{"formula": "TiCoBi", "sg": "F-43m, No. 216", "xc": "DFT-r2SCAN", "Ti phonon band center [1/cm]": 218, "Co phonon band center [1/cm]": 215, "Bi phonon band center [1/cm]": 116}
{"formula": "VS", "sg": "P63/mmc", "xc": "DFT-r2SCAN", "V phonon band center [1/cm]": 202, "S phonon band center [1/cm]": 285}
{"formula": "MgFeIrO6", "sg": "P-31c, No. 163", "xc": "r²SCAN+U", "Mg phonon band center [1/cm]": 342, "Fe phonon band center [1/cm]": 195, "Ir phonon band center [1/cm]": 202, "O phonon band center [1/cm]": 447}
{"formula": "Cs2MnP2O7", "sg": "Pnma, No. 62", "xc": "r²SCAN+U", "Cs phonon band center [1/cm]": 61, "Mn phonon band center [1/cm]": 197, "P phonon band center [1/cm]": 632, "O phonon band center [1/cm]": 488}